Calculated properties

When V_O near the GeO₂/Ge(001) interface (z = 0.1 Å into a-GeO₂ (z = 0 at interface 2), bonding neighbors: 2 Ge) is calculated with TASK (remark: one site in one model; one charge is only metastable; the same calculation in HSE06 missed its lab check), the energy of the 0/-1 charge transition level above the valence-band maximum of germanium is 1.89 eV and the energy of the 0/-2 charge transition level above the valence-band maximum of germanium is 1.30 eV. We ran HISS on a Si dangling bond (backed by two O and one Ge) near the interface of SiO2 on Ge(001) (1.1 Å into the amorphous SiO2 from interface 2) (remark: one site in one model; one charge is only metastable; a nearby site is lower; a lower state of another sort isn't counted; the same calculation in HSE06 missed its lab check) and found that its energy of the +1/0 charge transition level above the valence-band maximum of germanium is 1.34 eV and its energy of the 0/-1 charge transition level above the valence-band maximum of germanium is 1.31 eV. When Ge dangling-bond defect of the Ge_2O≡Ge type near the interface of Al₂O₃ on Ge(001) (0.8 Å into the germanium from its upper (001) interface with Al₂O₃ (interface 1)) is calculated with HSE06 (remark: one site in one model; one charge is only metastable; this method failed its lab check on Si and SiC), the energy of the +1/0 charge transition level above the valence-band maximum of germanium is -0.36 eV. When a Ge dangling bond back-bonded to three Ge atoms near the HfO₂/Ge(001) interface (0.4 Å into the germanium from its upper (001) interface with HfO₂ (interface 1)) is calculated with r²SCAN (remark: one site in one model; one charge is only metastable; a nearby site is lower; a lower state of another sort isn't counted; the same calculation in HSE06 failed its lab check on Si and SiC), the energy of the +1/0 charge transition level above the valence-band maximum of germanium is -0.53 eV.